DFT results

r²SCAN+SOC predicts that aluminum incorporated on the zirconium sublattice (Al(Zr)) (site 1 of 2) in Zr2WTi2C5 in R3m (1 of 8 replaced) has a density of states N(E) averaged over approximately E_F ± 0.4 eV of 0.216 states/eV per atom. r²SCAN predicts that ZnNbF6 in R-3 has a lattice parameter a of 5.121 Å, a lattice constant c of 14.16 Å, a density ρ of 4.218 g/cm^3, an average nearest-neighbour interatomic distance of 1.987 Å and a closest atom–atom distance of 1.982 Å. r²SCAN gives K3NbO2S2(110) in Fmm2 (slab thickness = 10.3 Å) a specific surface energy of 0.31 J/m^2. HSE06 gives lead incorporated on the gallium sublattice (Pb(Ga)) (next to 1 P and 3 Sb) in InGa4P2Sb3 in Cm (1 of 12 replaced) (remark: doubtful: it includes the strain energy of another functional's geometry) a ΔE_sub of 1.77 eV.